Within DFT-r2SCAN, CoRh3Sb4S4 in R3 is found to have a formation enthalpy of -0.60 eV per atom.
Within MACE-MPA-0 (machine-learned potential), Lu$_2$Bi$_4$O$_9$ in No. 12 is found to have a formation enthalpy of -2.14 eV per atom.
Ti$_2$Ag in No. 139 (under uniaxial strain of +0.75% in the [100] direction) was studied in EAM (force field), where its average volume per atom equals 17.9 Å3/atom.
Within rVV10, C$_{12}$H$_{36}$Br$_2$P$_4$Tc in No. 121 (3 GPa) is found to have a relative volume change of -12.73 %.
Co$_2$Pt$_2$Ni$_3$ in No. 8 was studied in HISS, where its computed band gap equals 0.00 eV.
Within r2SCAN+D3(BJ), C$_{18}$H$_{10}$Cl$_2$ in No. 2 (4 GPa) is found to have a longest H–X distance (X = first-shell neighbor) of 1.080 angstrom and a relative volume change of -14.99 %.
Within DFT (LDA), Sc5IrIn4 in P4/mmm is found to have a density of electronic states g(E) within roughly 0.2 eV on either side of the Fermi level of 0.857 states/eV per atom.
Cd$_5$Hg$_2$STe$_6$ in No. 8 (biaxial ε$_∥$ = +2.4%, (001) plane) was studied in GW (G0W0@r2SCAN), where its computed smallest direct gap equals 0.853 eV.
1T-PtSe2 in P-3m1 (+1.12% shear strain between [1-100] and [11-20]) was studied in HSE06+D3(BJ), where its density of electronic states g(E) within roughly 0.2 eV on either side of the Fermi level equals 0.066 states/eV per atom.
Mo$_2$TaSnS$_8$ in No. 38 was studied in rVV10, where its formation enthalpy equals -0.67 eV per atom.
Ba$_2$TlPCl$_2$ in No. 187 (under uniaxial strain of -0.75% in the [1-100] direction) was studied in DFT-PBEsol, where its lowest zone-center optical phonon frequency (negative if imaginary) equals 26.11 cm⁻¹.
calcium tetraborate in No. 63 was studied in HSE06+BSE, where its binding energy E$_b$ of the lowest-energy direct exciton equals 1.056 eV and its n at 589 nm including e–h interaction equals 1.784.
Within PET-OMat-S (machine-learned potential), Y$_2$C$_3$N$_6$ in No. 12 is found to have a B$_0$ of 98 GPa.
Within DFT-PBEsol, copper germanium selenide in No. 9 (under uniaxial strain of +1% in the [100] direction) is found to have a longest Se–X distance (X = first-shell neighbor) of 2.506 angstrom and a mean ε$_{trans}$ of -0.301 %.
cubic double perovskite barium iron molybdate was studied in DFT-PBEsol, where its formation enthalpy equals -2.36 eV per atom.
BaFeSO$_6$ in No. 149 was studied in mBEEF, where its average volume per atom equals 12.6 Å3/atom.
Ga$_3$BP$_4$ in No. 121 (ordered I-42m structure) was studied in GLLB-SC, where its electron band mass equals 0.32 m0.
MnGaAl$_3$ in No. 74 (ferromagnetic) was studied in DFT-r2SCAN, where its density of electronic states g(E) within roughly 0.2 eV on either side of the Fermi level equals 0.374 states/eV per atom, its DOS spin polarization near E$_F$ equals -11.09 % and its maximum spin magnetic moment on a single atom equals 2.139 Bohr magnetons.
Sb$_2$SSe$_2$ in No. 160 was studied in rVV10, where its formation enthalpy equals -0.28 eV per atom.
Within DFT-PBEsol, a 2D sheet of CdPb$_5$O$_6$ (remark: doubtful) is found to have an E$_{vac}$ − E$_{CBM}$ of 2.25 eV.
TiPtSi$_2$ in No. 47 (under uniaxial strain of -1% in the [010] direction) was studied in DFT-r2SCAN, where its average volume per atom equals 14.2 Å3/atom.
C$_4$H$_{12}$F$_4$O$_2$Se$_2$Sn$_2$ in No. 2 was studied in r2SCAN+D3(BJ), where its average volume per atom equals 11.8 Å3/atom.
Within MACE-MPA-0 (machine-learned potential), ordered Ti$_{0.5}$Zr$_{1.5}$Si$_{0.5}$Ge$_{0.5}$ in No. 187 (remark: without LO-TO splitting) is found to have a top zone-centre optical mode of 307 cm⁻¹.
AuCuSb2O2Se2 in P-4m2 was studied in TM, where its density of electronic states g(E) within roughly 0.2 eV on either side of the Fermi level equals 0.041 states/eV per atom.
Ni5Si in Cmmm (spins ferromagnetic) was studied in DFT-r2SCAN, where its lattice parameter a equals 3.514 angstrom, its b-axis lattice constant equals 10.25 angstrom, its c equals 3.483 angstrom, its mass density equals 8.513 g/cc and its mean nearest-neighbour distance equals 2.422 angstrom.
Co$_2$Pd$_3$Ni$_2$ in No. 160 was studied in DFT-PBEsol, where its density of electronic states g(E) within roughly 0.2 eV on either side of the Fermi level equals 1.223 states/eV per atom, its DOS spin polarization near E$_F$ equals -70.74 % and its maximum spin magnetic moment on a single atom equals 1.977 Bohr magnetons.
Within MACE-MPA-0 (machine-learned potential), SFMO in No. 123 (P4/mmm configuration, 67% heteroatomic pairs) is found to have a ΔE vs. Fm-3m order of 28.41 meV per atom.
Within HSE12s, BaYMn$_4$P$_4$ in No. 123 (3 GPa) is found to have a computed band gap of 0.00 eV.
InBNP in No. 12 was studied in MGGAC, where its hole effective mass (harmonic mean over directions) equals 0.465 m0.
Sn$_3$Sb$_2$Se$_6$ in No. 162 (+0.75% shear deformation between [11-20] and [0001]) was studied in DFT-r2SCAN, where its mean nearest-neighbour distance equals 2.924 angstrom, its minimum distance from Sb to its nearest neighbors equals 2.895 angstrom and its longest Sb–X distance (X = first-shell neighbor) equals 2.904 angstrom.
Fe$_5$Pt$_4$Ni in No. 47 (biaxial ε$_∥$ = +2.4%, (001) plane) was studied in DFT-r2SCAN, where its average volume per atom equals 13.9 Å3/atom.
CaIn$_2$Pb in No. 123 was studied in DFT-HSE06, where its density of electronic states g(E) within roughly 0.2 eV on either side of the Fermi level equals 0.388 states/eV per atom, its average electron speed at the Fermi level equals 8.226 10⁵ m/s, its polycrystalline shear modulus in the Voigt-Reuss-Hill approximation equals 18.68 GPa, its Hill-averaged Young's modulus equals 48.62 GPa, its elastic constant C$_{11}$ equals 59.85 GPa and its elastic constant C$_{12}$ equals 30.50 GPa.